Computed values

Calculations on Ti2TaAlC2 (space group P-3m1) with PBEsol yield a density of states within about 0.4 eV of the Fermi energy of 0.338 states/eV per atom, a Voigt–Reuss–Hill shear modulus of 141.5 GPa, an E_Hill of 339.1 GPa, a C11 of 381.9 GPa, a C12 of 86.52 GPa and a C13 of 104.8 GPa.
Calculations on a (10-10)-oriented surface of SnPtCa (space group P-62m) (film 19.1 angstroms in thickness) with AM05 yield an E_vac − E_F of 2.43 eV.
With Stillinger-Weber (force field), we obtain for a (010)-oriented surface of ordered Hg0.4Zn0.6Se0.8Te0.2 (space group R3m) (film 8.4 angstroms in thickness) a surface energy per unit area of 0.68 J/m2.
Calculations on a neutral Sb vacancy (site 5 of 7) in In3Ga2Al2Sb7 (space group Cm) (42-atom cell, from the pure elements) with r2SCAN (remark: doubtful) yield a formation enthalpy of 2.50 eV.
Calculations on a two-dimensional crystal of ordered W0.5Mo0.5S0.5Se1.5 (space group Pmc21) (3-layer stack) with rVV10 yield a cleavage energy E_cl of 0.49 J/m2.
With HSE06, we obtain for a neutral C vacancy (next to 4 Mo and 2 W) in WMo3C4 (space group Pmn21) (32-atom cell, from the pure elements) (remark: doubtful: it includes the strain energy of another functional's geometry) a formation enthalpy of 2.68 eV.
With SG4, we obtain for a (0001)-oriented surface of Al3Ti4 (space group P63/m) (film 11.2 angstroms in thickness) (remark: doubtful: it includes the strain energy of another functional's geometry) a surface energy per unit area of 1.99 J/m2.
With PBEsol, we obtain for a (100)-oriented surface of In2ZnRh2 (space group P4/mbm) (film 9.8 angstroms in thickness) a surface energy per unit area of 1.84 J/m2.
With HSE06, we obtain for a neutral Ni-on-Cr antisite in CrNiP (space group P-62m) (27-atom cell) a density of states within about 0.4 eV of the Fermi energy of 0.229 states/eV per atom, a spin polarization P close to the Fermi level of -11.14 %, a net spin magnetic moment per cell of 23.66 μB and a maximum site-projected spin moment of 3.113 μB.
With HSE06, we obtain for the (11-20) surface of TiTa2NbMo4 (space group R-3m) (11.3 Å film) (remark: doubtful: it includes the strain energy of another functional's geometry) a surface energy per unit area of 2.74 J/m2.
Calculations on ordered Cu2Si0.75Ge0.25 (space group I4mm) with r2SCAN yield a density of states within about 0.4 eV of the Fermi energy of 0.311 states/eV per atom and an energy of mixing ΔE_mix (reference states: Cu2Ge and Cu2Si, both in space group P4/nmm) of 3.844 meV atom⁻¹.
Calculations on Y_Sc (site 1 of 2) in Sc2MgGeO6 (space group R3) (sublattice concentration 1/14) with PET-OMat-S (machine-learned potential) yield a substitutional energy of 0.19 eV.
With LDA, we obtain for a neutral P-on-Al antisite in Ti6Al2P (space group P-62m) (54-atom cell, from the pure elements) (remark: doubtful: it includes the strain energy of another functional's geometry) a formation enthalpy of -2.41 eV.
With PBEsol+DMFT, we obtain for Nb_Ta^0 (next to 12 Co and 4 Ta) in ordered Ta0.75Nb0.25Co2 (space group P-4m2) (supercell size: 24 atoms) a maximum dynamically screened moment of a d shell in the paramagnetic state of 0.288 μB and a largest instantaneous d-shell magnetic moment of 1.756 μB.
Calculations on a (110)-oriented surface of Al4Pd5Ta (space group P4/mmm) (film 8.4 angstroms in thickness) with optPBE-vdW yield an E_vac − E_F of 4.79 eV.
Calculations on a (110)-oriented surface of NbTi (space group I4/mmm) (film 11.4 angstroms in thickness) with vdW-DF2 (remark: doubtful: it includes the strain energy of another functional's geometry) yield a surface energy per unit area of 1.64 J/m2.